Calculated properties

When hexagonal ordered Ba0.5Ca0.5As (No. 187) is calculated with r2SCAN+rVV10, the DOS-weighted average phonon frequency ω_av is 132 cm-1, the Debye temperature θ_D from the average phonon frequency is 253 K, the largest gap in the phonon spectrum is 29 cm-1, the phonon zero-point energy E_ZP is 24.5 meV per atom and the mass-specific isochoric heat capacity at 298 K is 0.293 J g⁻¹ K⁻¹. When monoclinic UB2O6 (No. 15) is calculated with r2SCAN+rVV10, the average vibrational frequency of the uranium atoms is 146 cm-1, the average vibrational frequency of the boron atoms is 910 cm-1 and the average vibrational frequency of the oxygen atoms is 502 cm-1. We ran r2SCAN+U on MgMnP4O12 (C2/c) and found that its average vibrational frequency of the magnesium atoms is 304 cm-1, its average vibrational frequency of the manganese atoms is 200 cm-1, its average vibrational frequency of the phosphorus atoms is 643 cm-1 and its average vibrational frequency of the oxygen atoms is 531 cm-1. When rhombohedral ordered Ga1.5Al0.5O3 (No. 148) is calculated with r2SCAN, the average vibrational frequency of the gallium atoms is 241 cm-1, the average vibrational frequency of the aluminum atoms is 411 cm-1 and the average vibrational frequency of the oxygen atoms is 501 cm-1. When orthorhombic La2ZrSe5 (No. 62) is calculated with r2SCAN+rVV10, the average vibrational frequency of the lanthanum atoms is 106 cm-1, the average vibrational frequency of the zirconium atoms is 161 cm-1 and the average vibrational frequency of the selenium atoms is 142 cm-1. When double perovskite La2CoTiO6 is calculated with r2SCAN+U, the average vibrational frequency of the lanthanum atoms is 126 cm-1, the average vibrational frequency of the cobalt atoms is 215 cm-1, the average vibrational frequency of the titanium atoms is 319 cm-1 and the average vibrational frequency of the oxygen atoms is 385 cm-1. We ran r2SCAN+rVV10 on monoclinic ScSbS3 (No. 11) and found that its average vibrational frequency of the scandium atoms is 203 cm-1, its average vibrational frequency of the antimony atoms is 115 cm-1 and its average vibrational frequency of the sulfur atoms is 222 cm-1. We ran r2SCAN+U+rVV10 on gamma-FeO(OH) (No. 36) and found that its average vibrational frequency of the iron atoms is 248 cm-1, its average vibrational frequency of the oxygen atoms is 441 cm-1 and its average vibrational frequency of the hydrogen atoms is 1622 cm-1. We ran r2SCAN on wurtzite ZnS (No. 186) and found that its average vibrational frequency of the zinc atoms is 151 cm-1 and its average vibrational frequency of the sulfur atoms is 276 cm-1. When C14 NbCo2 is calculated with r2SCAN, the average vibrational frequency of the niobium atoms is 137 cm-1 and the average vibrational frequency of the cobalt atoms is 196 cm-1. We ran r2SCAN on BaAg6O4 (Pnna) and found that its average vibrational frequency of the silver atoms is 97 cm-1, its average vibrational frequency of the barium atoms is 98 cm-1 and its average vibrational frequency of the oxygen atoms is 374 cm-1. We ran r2SCAN on orthorhombic SrSnO3 (No. 62) and found that its average vibrational frequency of the strontium atoms is 136 cm-1, its average vibrational frequency of the tin atoms is 222 cm-1 and its average vibrational frequency of the oxygen atoms is 400 cm-1. When orthorhombic CrSbO4 (No. 65) is calculated with r2SCAN+U, the average vibrational frequency of the chromium atoms is 320 cm-1, the average vibrational frequency of the antimony atoms is 243 cm-1 and the average vibrational frequency of the oxygen atoms is 493 cm-1. We ran r2SCAN+rVV10 on trigonal HgAs2 (No. 164) and found that its average vibrational frequency of the mercury atoms is 22 cm-1 and its average vibrational frequency of the arsenic atoms is 163 cm-1. We ran r2SCAN+rVV10 on triclinic S4I2O15 (No. 1) and found that its average vibrational frequency of the sulfur atoms is 648 cm-1, its average vibrational frequency of the iodine atoms is 136 cm-1 and its average vibrational frequency of the oxygen atoms is 498 cm-1. We ran r2SCAN on tetragonal Sr2Cu3O4Cl2 (No. 139) and found that its average vibrational frequency of the strontium atoms is 124 cm-1, its average vibrational frequency of the copper atoms is 219 cm-1, its average vibrational frequency of the oxygen atoms is 391 cm-1 and its average vibrational frequency of the chlorine atoms is 135 cm-1. We ran r2SCAN+rVV10 on monoclinic YAlTe2 (No. 6) and found that its DOS-weighted average phonon frequency ω_av is 140 cm-1, its Debye temperature θ_D from the average phonon frequency is 268 K, its largest gap in the phonon spectrum is 28 cm-1, its phonon zero-point energy E_ZP is 26.0 meV per atom and its mass-specific isochoric heat capacity at 298 K is 0.257 J g⁻¹ K⁻¹. We ran r2SCAN on monoclinic Ca2InVO6 (No. 14) and found that its average vibrational frequency of the calcium atoms is 207 cm-1, its average vibrational frequency of the indium atoms is 179 cm-1, its average vibrational frequency of the vanadium atoms is 299 cm-1 and its average vibrational frequency of the oxygen atoms is 402 cm-1. We ran r2SCAN+rVV10 on triclinic BaSbSe2F (No. 2) and found that its average vibrational frequency of the barium atoms is 99 cm-1, its average vibrational frequency of the antimony atoms is 117 cm-1, its average vibrational frequency of the selenium atoms is 123 cm-1 and its average vibrational frequency of the fluorine atoms is 220 cm-1. We ran r2SCAN+rVV10 on monoclinic GaSe (No. 12) and found that its average vibrational frequency of the gallium atoms is 173 cm-1 and its average vibrational frequency of the selenium atoms is 151 cm-1. We ran r2SCAN+U on monoclinic Ca3Mo2O7 (No. 9) and found that its average vibrational frequency of the calcium atoms is 216 cm-1, its average vibrational frequency of the molybdenum atoms is 247 cm-1 and its average vibrational frequency of the oxygen atoms is 407 cm-1. We ran r2SCAN on cubic TiMnCoSi (No. 216) and found that its average vibrational frequency of the titanium atoms is 289 cm-1, its average vibrational frequency of the manganese atoms is 280 cm-1, its average vibrational frequency of the cobalt atoms is 244 cm-1 and its average vibrational frequency of the silicon atoms is 332 cm-1. We ran r2SCAN+U on trigonal SrNiCoF6 (No. 163) and found that its average vibrational frequency of the strontium atoms is 138 cm-1, its average vibrational frequency of the nickel atoms is 236 cm-1, its average vibrational frequency of the cobalt atoms is 220 cm-1 and its average vibrational frequency of the fluorine atoms is 279 cm-1. When layered Li2MnO3 (No. 12) is calculated with r2SCAN+U, the average vibrational frequency of the lithium atoms is 373 cm-1, the average vibrational frequency of the manganese atoms is 352 cm-1 and the average vibrational frequency of the oxygen atoms is 469 cm-1.